VAgSrTe<sub>3</sub> (P2<sub>1</sub>/m), neutral vanadium on the tellurium site (next to 1 Ag and 2 V), 24-atom simulation cell, with respect to the elemental phases by r2SCAN → energy of formation 2.62 eV
AlGa<sub>2</sub>As<sub>3</sub> (P2<sub>1</sub>), neutral arsenic-site vacancy (next to 1 Al and 3 Ga), 72-atom simulation cell, with respect to the elemental phases by LDA (remark: doubtful: it includes the strain energy of another functional's geometry) → energy of formation 3.45 eV
Al<sub>2</sub>Ga<sub>3</sub>PAs<sub>4</sub> (P1), neutral aluminum-site vacancy (next to 4 As), 30-atom simulation cell, with respect to the elemental phases by r2SCAN+rVV10 (remark: doubtful: it includes the strain energy of another functional's geometry) → energy of formation 4.35 eV
copper germanium selenide (P31m), neutral selenium-site vacancy (next to 2 Cu and 2 Ge), 36-atom simulation cell, with respect to the elemental phases by PET-OMAD-S (machine-learned potential) → energy of formation 0.82 eV
Pt<sub>2</sub>Mg<sub>5</sub> (P-1), neutral magnesium-site vacancy (next to 4 Mg and 4 Pt), Pt-rich case, periodic cell with 28 atoms by PBEsol → energy of formation 1.02 eV
Ag3BiTe4 (C2/m), neutral Ag-on-Te antisite (next to 5 Ag and 1 Bi), 24-atom cell, from the pure elements by r2SCAN → energy of formation 1.07 eV
HfSn3O8 (Cm), neutral O vacancy (site 8 of 8), 36-atom cell, from the pure elements by PBEsol → energy of formation 4.75 eV
Cu<sub>4</sub>YP<sub>2</sub> (P4<sub>2</sub>/mnm), neutral copper on the yttrium site, 28-atom simulation cell, with respect to the elemental phases by r2SCAN+SOC (remark: doubtful: it includes the strain energy of another functional's geometry) → energy of formation 4.16 eV
W<sub>2</sub>S<sub>3</sub>Te (P3m1), neutral tellurium-site vacancy (site 2 of 2), 36-atom simulation cell, with respect to the elemental phases by rev-vdW-DF2 → energy of formation 1.40 eV
Rh<sub>6</sub>HfSb (P4/mmm), neutral carbon interstitial, 32-atom simulation cell, with respect to the elemental phases by PBEsol → energy of formation -0.31 eV
K2SnSeTe (P-1), neutral K vacancy (6-fold site), 30-atom cell, from the pure elements by HSE06 (remark: doubtful: it includes the strain energy of another functional's geometry) → energy of formation 2.29 eV
CoCaNaH<sub>6</sub> (F-43m), neutral calcium-site vacancy, 36-atom simulation cell, with respect to the elemental phases by r2SCAN → energy of formation 7.50 eV
Mg<sub>3</sub>Si<sub>2</sub> (P4/mbm), neutral magnesium-site vacancy (4-fold site), Si-rich case, periodic cell with 40 atoms by PBEsol → energy of formation 1.10 eV
OsPbBaO<sub>6</sub> (P312), neutral native lead interstitial, 27-atom simulation cell, with respect to the elemental phases by mBEEF → energy of formation 0.14 eV
TlLa<sub>3</sub>C (Pm-3m), neutral native lanthanum interstitial, 35-atom simulation cell, with respect to the elemental phases by WC (remark: doubtful: it includes the strain energy of another functional's geometry) → energy of formation 1.58 eV
SnTiS<sub>3</sub>Se (P3m1), neutral titanium-site vacancy (next to 3 S and 3 Se), 36-atom simulation cell, with respect to the elemental phases by r2SCAN+rVV10 (remark: doubtful: it includes the strain energy of another functional's geometry) → energy of formation 5.66 eV
Zn<sub>4</sub>S<sub>3</sub>Te (R3m), neutral sulfur-site vacancy (site 1 of 3), 32-atom simulation cell, with respect to the elemental phases by r2SCAN → energy of formation 4.14 eV
Bi2Sb4Se4Te5 (P1), neutral Se-on-Sb antisite (site 2 of 4), 30-atom cell, from the pure elements by r2SCAN+D3(BJ) → energy of formation 1.23 eV
VNaCs<sub>2</sub>F<sub>6</sub> (R-3m), neutral fluorine-site vacancy (site 1 of 2), 40-atom simulation cell, with respect to the elemental phases by PBEsol → energy of formation 5.40 eV
MoTi<sub>4</sub>HfN<sub>6</sub> (C2/m), neutral nitrogen-site vacancy (next to 2 Hf and 4 Ti), 36-atom simulation cell, with respect to the elemental phases by r2SCAN → energy of formation 3.18 eV
Zr<sub>2</sub>Hf<sub>2</sub>S<sub>5</sub>Te<sub>3</sub> (P1), neutral tellurium-site vacancy (site 3 of 3), 24-atom simulation cell, with respect to the elemental phases by rVV10 (remark: doubtful: it relaxed to a cell whose proportions differ from the given one's by over 8%) → energy of formation 2.76 eV
AlGaSe<sub>3</sub>, neutral aluminum on the gallium site in a sheet, 30-atom simulation cell, with respect to the elemental phases by LDA (remark: doubtful: it includes the strain energy of another functional's geometry) → energy of formation -0.74 eV
Pd<sub>4</sub>HfMg<sub>3</sub> (P4/mmm), neutral hafnium-site vacancy, 32-atom simulation cell, with respect to the elemental phases by PBEsol → energy of formation 2.17 eV
HfZr6In (P4/mmm), neutral In interstitial, 32-atom cell, from the pure elements by r2SCAN → energy of formation 2.24 eV
Nb<sub>2</sub>Hf<sub>2</sub>C<sub>3</sub> (P-1), neutral native niobium interstitial, 35-atom simulation cell, with respect to the elemental phases by r2SCAN+SOC (remark: doubtful: it includes the strain energy of another functional's geometry) → energy of formation 6.55 eV
IrKCs<sub>2</sub>H<sub>6</sub> (Fm-3m), neutral potassium on the cesium site, 40-atom simulation cell, with respect to the elemental phases by PBEsol → energy of formation 0.02 eV
CoMo<sub>15</sub> (Pm-3m), neutral molybdenum-site vacancy (site 2 of 4), Mo-rich case, periodic cell with 32 atoms by PET-OMat-S (machine-learned potential) → energy of formation 2.89 eV
Zr3Ta5C8 (Cm), neutral Zr-on-Ta antisite (site 3 of 5), 48-atom cell, from the pure elements by MACE-MPA-0 (machine-learned potential) → energy of formation -0.45 eV
Sc3Cu4Si2 (P-62m), neutral Si vacancy, 27-atom cell, from the pure elements by MACE-MPA-0 (machine-learned potential) → energy of formation 2.48 eV
Mo<sub>2</sub>P<sub>3</sub> (P-6m2), neutral molybdenum-site vacancy, P-rich case, periodic cell with 35 atoms by r2SCAN → energy of formation 2.45 eV
In2SSeTe, neutral In vacancy (5-fold site) in a sheet, 35-atom cell, from the pure elements by r2SCAN+rVV10+SOC (remark: doubtful: it includes the strain energy of another functional's geometry) → energy of formation 1.44 eV
Mg2Rh5NiB2 (P4/mbm), neutral Mg-on-Ni antisite, 40-atom cell, from the pure elements by LDA (remark: doubtful: it includes the strain energy of another functional's geometry) → energy of formation -1.52 eV